Simulation summary

MoW3Se6Te2 in No. 25, under uniaxial strain of +2% in the [001] direction, other dimensions fixed by DFT-PBEsol => computed bandgap 0.74 eV
In3TeSeS in No. 8, under 3 GPa pressure by r²SCAN+D3(BJ) => volume per atom 28.2 Å³/atom
HfV3N4 in Pm-3m by PET-OMAD-S (machine-learned potential) => heat of formation -1.30 eV/atom
Cs3KAg2Sb2 in Pm by PET-OMat-S (machine-learned potential) (remark: without LO-TO splitting) => highest phonon wavenumber at q = 0 (without LO–TO splitting) 176 cm^-1
ordered Sn0.25Si0.75 in No. 42, ε_biax = -0.75% in the (010) plane by SevenNet-l3i5 (machine-learned potential) (remark: without LO-TO splitting) => highest phonon wavenumber at q = 0 (without LO–TO splitting) 445 cm^-1
SrLi4N2 in No. 141, ε_biax = -1.5% in the (001) plane by DFT-PBEsol => volume per atom 13.4 Å³/atom
Pb2Si4CGe5 in No. 156 by PET-OMat-S (machine-learned potential) => heat of formation 0.43 eV/atom
TaLa2KO6 in No. 99 by RPBE (remark: doubtful) => m_h* (harmonic average over directions) 3.230 m_0
In5Al2N5Sb2 in R3m by PET-OMat-S (machine-learned potential) => lowest q = 0 optical phonon frequency ν_opt (minus sign if imaginary) 13.06 cm^-1
In6As5Sb in No. 156 by GFN1-xTB (tight binding) => volume per atom 29.2 Å³/atom
Ti2Nd2O5Se in No. 123 by DFT-PBEsol => net magnetic moment μ 0.74 μB/atom
SnSiO4 in I-4, on the lattice of GeSiO4 by DFT-r2SCAN => CBM effective mass 0.55 m_0
L10 NiCu in P4/mmm by revPBE => heat of formation 0.07 eV/atom
AlGa3TlP5 in No. 160 by PBEsol0 => computed smallest direct gap 1.954 eV
Pb3HfTi2O9 in Cmmm by SCAN (remark: doubtful) => m_h* (harmonic average over directions) 0.462 m_0
HfSrO3 in No. 160 by SevenNet-l3i5 (machine-learned potential) => volume per atom 14.2 Å³/atom
B4AsPN2 in P-42m by DFT-PBEsol => lowest q = 0 optical phonon frequency ν_opt (minus sign if imaginary) 282.7 cm^-1
Sc5In2N7 in I4/mmm, -2.25% biaxial strain in the (001) plane by DFT-PBEsol => volume per atom 11.3 Å³/atom
MoCdSr2S6 in No. 87 by DFT (LDA) => net magnetic moment μ 0.00 μB/atom
L11 CuPt in No. 166, ε_biax = +1% in the (0001) plane by DFT-PBE => mean Fermi velocity ⟨v_F⟩ 6.939 10⁵ m/s, E_strained − E_unstrained 2.935 meV atom⁻¹, avg. in-plane stress (+ = tension) 3.450 GPa
CuGd2O4 in No. 139 by DFT-PBEsol (remark: doubtful) => electronic density of states near the Fermi level (within about 0.2 eV) 0.109 states/eV per atom, spin polarization P close to the Fermi level 10.19 %
TiSiO4 in No. 65, ε_biax = +0.8% in the (010) plane by DFT-PBE => E_strained − E_unstrained 2.423 meV atom⁻¹, avg. in-plane stress (+ = tension) 5.586 GPa
RbHSO4 in No. 14, constrained to the CsHSO4 lattice by HSE06@PBE => computed bandgap 7.09 eV
CdSrOTe in No. 63 by DFT-PBE => heat of formation -1.29 eV/atom
TiHfCN in Pm by DFT-PBEsol => electronic density of states near the Fermi level (within about 0.4 eV) 0.294 states/eV per atom
hexagonal GaTe by PBE+D3(BJ) => electronic density of states near the Fermi level (within about 0.2 eV) 0.019 states/eV per atom
WTiS2Se2 in P-6m2 by DFT (LDA) (remark: doubtful: it includes the strain energy of another functional's geometry) => heat of formation -0.98 eV/atom
rutile SnO2 in No. 136 by DFT-r2SCAN => density 6.869 g/cm^3, average nearest-neighbor distance ⟨d_NN⟩ 2.062 Å, lattice parameter along the a axis 4.766 Å, unit-cell edge length c 3.208 Å, mean Sn-site bond distance (CN = 6) 2.067 Å; vs observed: density 6.95 g/cm³ (298 K), a = 4.761, c = 3.201 Å (tetragonal, polycrystal, minority phase in sintered SnTe pellet, powder XRD Rietveld)
CuPbCeO4 in No. 107 by LDA+U => electronic density of states near the Fermi level (within about 0.2 eV) 0.117 states/eV per atom
SnSi4C5 in R3m by PET-OMAD-S+D3(BJ) (machine-learned potential) => K_0 199 GPa
NiCoFeMn in No. 25 by DFT-PBE (remark: not the ground state) => net magnetic moment μ 0.93 μB/atom; vs observed: NiCoFeMn (fcc, Fm-3m): saturation moment per atom 0.19 μB (as-cast, not at 0 K)
NiCoSi in No. 216 by DFT-PBE => net magnetic moment μ 0.50 μB/atom